Cl_O in Pb6B10O21 (P-1) (site 2i at 0.45 0.78 0.47) was studied in DD-RSH-CAM (remark: further charges may be stable), where its (+1/0) level relative to the valence band maximum equals 4.32 eV, its (+1/0) level's depth below the conduction band minimum equals 1.20 eV, its (0/−1) level relative to the valence band maximum equals 4.50 eV and its (0/−1) level's depth below the conduction band minimum equals 1.02 eV. Within r²SCAN+rVV10 with HSE06 band edges, Br_Te in ordered Ba0.5Ca0.5Te2 (P4/nbm) is found to have a (0/−1) level relative to the valence band maximum of 0.03 eV and a (0/−1) level's depth below the conduction band minimum of 0.82 eV. V_O in V2O5 (C2/m) (site 4i at 0.15 0 0.48) was studied in HSE06 (remark: further charges may be stable), where its (+2/+1) level relative to the valence band maximum equals 1.97 eV and its (+2/+1) level's depth below the conduction band minimum equals 1.16 eV. Si on Ga's site in chalcopyrite CuGaSe2 (I-42d) was studied in HSE06 (remark: further charges may be stable), where its (+1/0) level relative to the valence band maximum equals 1.41 eV and its (+1/0) level's depth below the conduction band minimum equals 0.01 eV. The (Li_i–C_O) defect complex in m-HfO2 was studied in PBE0 (remark: the host may rearrange around C_O–Li_i(+7); C_O–Li_i(+7) may not be converged; C_O–Li_i(+5) may not be converged), where its (+7/+5) level relative to the valence band maximum equals 2.22 eV. Mg_Sc in Sc2Se3 (C2/m) (site 2d at 0 0.5 0.5) was studied in DD-RSH-CAM, where its (0/−1) level relative to the valence band maximum equals 0.01 eV and its (0/−1) level's depth below the conduction band minimum equals 1.63 eV. Within r²SCAN+rVV10 with HSE06 band edges, Ga_i in BaGa2Se4 (Cccm) (remark: further charges may be stable) is found to have a (+1/0) level relative to the valence band maximum of 2.75 eV and a (+1/0) level's depth below the conduction band minimum of 0.06 eV. V_Te in chalcopyrite LiAlTe2 was studied in DD-RSH-CAM (remark: further charges may be stable), where its (+2/0) level relative to the valence band maximum equals 1.26 eV, its (+2/0) level's depth below the conduction band minimum equals 2.29 eV, its (0/−2) level relative to the valence band maximum equals 2.95 eV and its (0/−2) level's depth below the conduction band minimum equals 0.59 eV. H_i in Tb7RhI12 (R-3) was studied in HSE06 (remark: 4f levels left out), where its (+1/0) level relative to the valence band maximum equals 0.13 eV and its (+1/0) level's depth below the conduction band minimum equals 0.32 eV. Hf_i in alpha-NaFeO2-type SrHfN2 was studied in HSE06 (remark: further charges may be stable), where its (+4/+3) level relative to the valence band maximum equals 1.17 eV, its (+4/+3) level's depth below the conduction band minimum equals 0.02 eV, its (+3/+2) level relative to the valence band maximum equals 1.19 eV, its (+3/+2) level's depth below the conduction band minimum equals 0.00 eV, its (+2/+1) level relative to the valence band maximum equals 1.19 eV and its (+2/+1) level's depth below the conduction band minimum equals 0.00 eV. Within HSE06, a vanadium-on-Ga antisite defect in GaVO4 (Cmcm) is found to have a (+2/+1) level relative to the valence band maximum of 0.64 eV, a (+2/+1) level's depth below the conduction band minimum of 4.12 eV, a (+1/0) level relative to the valence band maximum of 2.19 eV, a (+1/0) level's depth below the conduction band minimum of 2.58 eV, a (0/−1) level relative to the valence band maximum of 4.00 eV and a (0/−1) level's depth below the conduction band minimum of 0.76 eV. Within HSE06, Na_Ga in GaN is found to have a (+1/0) level relative to the valence band maximum of 0.62 eV, a (+1/0) level's depth below the conduction band minimum of 2.58 eV, a (0/−1) level relative to the valence band maximum of 0.90 eV, a (0/−1) level's depth below the conduction band minimum of 2.30 eV, a (−1/−2) level relative to the valence band maximum of 1.26 eV and a (−1/−2) level's depth below the conduction band minimum of 1.94 eV. Mg_In in In2GeSe (I-42d) was studied in r²SCAN+rVV10 with HSE06 band edges, where its (0/−1) level relative to the valence band maximum equals 0.15 eV and its (0/−1) level's depth below the conduction band minimum equals 0.33 eV. Within r²SCAN with HSE06 band edges, Li_i in Sr3O(CO4) (I4/mcm) (remark: further charges may be stable) is found to have a (+1/0) level relative to the valence band maximum of 5.53 eV and a (+1/0) level's depth below the conduction band minimum of 1.05 eV. Li_i in 2H-SiC was studied in r²SCAN with HSE06 band edges, where its (+1/0) level relative to the valence band maximum equals 3.12 eV and its (+1/0) level's depth below the conduction band minimum equals 0.05 eV. Within r²SCAN+rVV10 with HSE06 band edges, H_i in AgInTeSe (Cc) (remark: further charges may be stable) is found to have a (+1/−1) level relative to the valence band maximum of 0.90 eV and a (+1/−1) level's depth below the conduction band minimum of 0.02 eV. Cl on O's site in α-ZnP2O6 (C2/c) (site 8f at 0.15 0.26 0.19) was studied in r²SCAN with HSE06 band edges, where its (+1/−1) level relative to the valence band maximum equals 4.82 eV and its (+1/−1) level's depth below the conduction band minimum equals 2.26 eV. As_Te in α-As2Te3 (C2/m) (site 4i at 0.28 0 0.34) was studied in r²SCAN+rVV10 with HSE06 band edges, where its (0/−1) level relative to the valence band maximum equals 0.00 eV and its (0/−1) level's depth below the conduction band minimum equals 0.76 eV. Within HSE06, As_Te in Ba3Te2O9 (P63/mmc) is found to have a (0/−1) level relative to the valence band maximum of 1.09 eV and a (0/−1) level's depth below the conduction band minimum of 3.40 eV. Within HSE06, Si_i in 2H-Si (remark: further charges may be stable) is found to have a (+2/0) level relative to the valence band maximum of 0.29 eV and a (+2/0) level's depth below the conduction band minimum of 0.69 eV. Hg_Mg in ordered Mg0.5Hg0.5O (R-3m) was studied in r²SCAN with HSE06 band edges, where its (+2/+1) level relative to the valence band maximum equals 0.45 eV, its (+2/+1) level's depth below the conduction band minimum equals 2.76 eV, its (+1/0) level relative to the valence band maximum equals 1.03 eV and its (+1/0) level's depth below the conduction band minimum equals 2.18 eV. F on O's site next to a vacancy of Hf in HfSiO4 (I41/amd) was studied in r2SCAN, where its (−1/−3) level relative to the valence band maximum equals 1.00 eV. Within DD-RSH-CAM, V_Ag in Ag2InAlTe4 (I-4) (site 2c at 0 0.5 0.25) is found to have a (0/−1) level relative to the valence band maximum of 0.05 eV and a (0/−1) level's depth below the conduction band minimum of 1.80 eV. S_As in As2SeS2 (P21/c) (site 4e at 0.05 0.13 0.28) was studied in HSE06 (remark: further charges may be stable), where its (+1/−1) level relative to the valence band maximum equals 1.02 eV and its (+1/−1) level's depth below the conduction band minimum equals 0.77 eV. N_Se in Rb2AgAs3Se6 (P21/c) (site 4e at 0.22 0.11 0.92) was studied in DD-RSH-CAM (remark: further charges may be stable), where its (0/−1) level relative to the valence band maximum equals 0.83 eV and its (0/−1) level's depth below the conduction band minimum equals 1.80 eV. The (V_C–Mg_C) defect complex in C (Fd-3m) was studied in r2SCAN (remark: Mg_C–v_C(-3) may not be converged), where its (−2/−3) level relative to the valence band maximum equals 3.79 eV. Mg_Al in AlVO4 (I-4) was studied in DD-RSH-CAM (remark: further charges may be stable), where its (0/−1) level relative to the valence band maximum equals 3.27 eV and its (0/−1) level's depth below the conduction band minimum equals 5.06 eV. W on Sb's site in BiSnSbO6 (P-31c) was studied in HSE06 (remark: further charges may be stable), where its (+1/0) level relative to the valence band maximum equals 2.52 eV, its (+1/0) level's depth below the conduction band minimum equals 0.92 eV, its (0/−1) level relative to the valence band maximum equals 3.18 eV and its (0/−1) level's depth below the conduction band minimum equals 0.26 eV. Within r2SCAN, the (O_i–Cl_O) defect complex in alpha-Al2O3 (remark: at or just beyond a band edge in HSE06) is found to have a (−1/−3) level relative to the valence band maximum of 7.53 eV. Within r²SCAN with HSE06 band edges, H_i in Cu2MoO4 (Fddd) is found to have a (+1/0) level relative to the valence band maximum of 1.08 eV, a (+1/0) level's depth below the conduction band minimum of 1.46 eV, a (0/−1) level relative to the valence band maximum of 1.14 eV and a (0/−1) level's depth below the conduction band minimum of 1.40 eV. Within HSE06, Al_Si in Cu2HgSiSe2S2 (Fmm2) is found to have a (0/−1) level relative to the valence band maximum of 0.04 eV and a (0/−1) level's depth below the conduction band minimum of 1.28 eV. Within r²SCAN with HSE06 band edges, Y_V in scheelite-type YVO4 (I41/a) (remark: further charges may be stable) is found to have a (−1/−2) level relative to the valence band maximum of 1.71 eV and a (−1/−2) level's depth below the conduction band minimum of 2.69 eV.